- FeV4W3 (Im-3m), +1.8% shear, axes [110] and [001]: r2SCAN+rVV10 electronic DOS in a window of about ±0.2 eV centered on the Fermi energy 0.471 states/eV per atom
- RbNaPtC2 (P3m1): r²SCAN lattice constant a 5.085 Å, unit-cell parameter c 5.185 Å, ρ_calc 4.685 g/cm^3, nearest-neighbor distance averaged over all atoms 2.099 Å, average bond length from Na to its 12 closest atoms 3.440 Å